formula, symmetry, method, electronic DOS in a window of about ±0.2 eV centered on the Fermi energy [states/eV per atom]
monoclinic NiPt3Si4, "Pm, monoclinic", rSCAN, 0.258